According to DFT (r2SCAN), Ca<sub>2</sub>Al in Pnma has an interband ε<sub>2</sub> at 3 eV of 5.0 and an interband ε<sub>2</sub> at 5 eV of 3.6.

At the r²SCAN+U level, AgZnNi<sub>2</sub>F<sub>8</sub> in C2/m shows a T<sub>MF</sub> of 72 K, a T<sub>CW</sub> of -76 K, a spin-wave bandwidth of 66 meV and a maximum magnon velocity v<sub>max</sub> of 1.8 km s⁻¹.